Calculated properties

(110)-oriented CoAgCu surface (space group #12), 10.1-Å-thick slab; vdW-DF2; computed band gap E$_{g}$ 0.0 eV
bismuth selenochloride (BiSeCl) (space group #62); r2SCAN; computed band gap E$_{g}$ 2.0 eV
Zr$_{4}$V$_{8}$W$_{4}$C$_{5}$N$_{3}$ (space group #42); HSE06; computed band gap E$_{g}$ 0.0 eV
Sc3NiC4 (space group Immm), (100) surface, 3.4 Å film; HSE06; computed band gap E$_{g}$ 0.0 eV [measured: bulk Sc3NiC4 (Immm): band gap 0 eV (a metal, no gap)]
SiO2 (space group C2/m); DD-r2SCANH; computed band gap E$_{g}$ 9.9 eV [measured: SiO2 (hexagonal, P3121): band gap 8.9 eV (direct)]
(101)-oriented La$_{4}$YAu$_{5}$ surface (space group #123), 14.4-Å-thick slab; r2SCAN+SOC; computed band gap E$_{g}$ 0.0 eV
(110)-oriented Co$_{2}$PtPd surface (space group #123), 9.3-Å-thick slab; HSE06; computed band gap E$_{g}$ 0.0 eV
(010)-oriented Y$_{3}$Ni$_{2}$Si$_{2}$ surface (space group #71), 4.1-Å-thick slab; HSE06; computed band gap E$_{g}$ 0.0 eV
TiPSe, thin film exposing the (001) face, around 12 Å in thickness, indices relative to the ordered structure's axes, outermost Se exchanged for S; HSE06; computed band gap E$_{g}$ 0.0 eV
zinc polonide (ZnPo) (space group #216); HSE06; computed band gap E$_{g}$ 0.4 eV
CaCo$_{2}$B$_{2}$N (space group #139); HSE06; computed band gap E$_{g}$ 0.0 eV
Cr3MnO8 (space group Cm); r2SCAN0; computed band gap E$_{g}$ 1.9 eV
NiO2 (space group R-3m), sheet, 4 layers; rVV10; computed band gap E$_{g}$ 0.9 eV
Hf$_{4}$ZrSe$_{10}$ (space group #12), atomically thin sheet, number of layers: 1; GW (G0W0@r2SCAN); computed band gap E$_{g}$ 1.9 eV
(001)-oriented TiNb$_{2}$Ge$_{6}$ surface (space group #21), 20.3-Å-thick slab; HSE06; computed band gap E$_{g}$ 0.0 eV
(100)-oriented Nb$_{4}$SiBi$_{2}$ surface (space group #140), 10.5-Å-thick slab; HSE06; computed band gap E$_{g}$ 0.0 eV
(11-20)-oriented SrAuP surface (space group #194), 6.5-Å-thick slab; LAK; computed band gap E$_{g}$ 0.3 eV
AgZn2BO4 (space group I-42m), (100) surface, 7.1 Å film; PBEsol; computed band gap E$_{g}$ 0.7 eV
Cd2STe (space group Pmn21), (100) surface, 10.9 Å film; r2SCAN; computed band gap E$_{g}$ 1.9 eV
(110)-oriented IrRhZnGa surface (space group #216), 8.5-Å-thick slab; PBEsol; computed band gap E$_{g}$ 0.0 eV
Cd$_{3}$ZnS$_{3}$Se (space group #8); HISS; computed band gap E$_{g}$ 2.4 eV
(101)-oriented V$_{8}$Mo surface (space group #139), 8.5-Å-thick slab; r2SCAN+SOC; computed band gap E$_{g}$ 0.0 eV
(010)-oriented Pd$_{2}$Cu$_{2}$Sn surface (space group #12), 8.0-Å-thick slab; HSE06; computed band gap E$_{g}$ 0.0 eV
HfB12 (space group Fm-3m); TM; computed band gap E$_{g}$ 0.0 eV
AuNiBi2 (space group P-3m1), (10-10) surface, 15.0 Å film; LDA; computed band gap E$_{g}$ 0.0 eV
NbIr (space group P21/m), (001) surface, 4.9 Å film; PBEsol+DMFT; computed band gap E$_{g}$ 0.0 eV [measured: bulk NbIr (phase not stated): band gap 0 eV (a metal, no gap)]
Tl2GeF6 (space group Fm-3m), (110) surface, 6.0 Å film; HSE06; computed band gap E$_{g}$ 6.1 eV
Co2AsTe2 (space group P63/mmc), sheet, 4 layers; r2SCAN+rVV10; computed band gap E$_{g}$ 0.0 eV
(11-20)-oriented BaIr surface (space group #194), 10.5-Å-thick slab; PBEsol; computed band gap E$_{g}$ 0.0 eV
CaZrAsPO$_{8}$ (space group #8); HSE06; computed band gap E$_{g}$ 5.4 eV
RbAlS$_{2}$ (space group #40); N12-SX; computed band gap E$_{g}$ 4.3 eV
InGa$_{2}$P$_{2}$Sb (space group #8); sX-LDA; computed band gap E$_{g}$ 0.7 eV